Simulation summary

Within r2SCAN meta-GGA, a Si dangling bond (backed by three O) with added CH3 near the interface of SiO2 on Si0.75Ge0.25(110) strained to Si (4.3 angstroms inside the SiO2 (amorphous) from interface 2) (remark: one site in one model; the site was built around H, so may be tight; a lower structure may be missing; not checked against measurements) is found to have a passivation reaction energy (negative if exothermic) exchanging atoms with graphite and H2 molecules (Fermi level at mid-gap of Si0.75Ge0.25) of -2.83 eV and a passivation reaction energy (negative if exothermic) from CH4, releasing 1/2 H2 (Fermi level at mid-gap of Si0.75Ge0.25) of -1.59 eV.